Calculated properties

PET-MAD-S 1.6 (machine-learned potential) predicts that Al2Sn (P-3m1) (on the lattice of GaAl2) (remark: without LO-TO splitting) has an ω_max(Γ) of 408 cm^-1. GGA-PBEsol predicts that CoNi2Cu2 (R3m) (-1.5% biaxial strain in the (0001) plane) has a net magnetic moment μ of 0.43 μB per atom.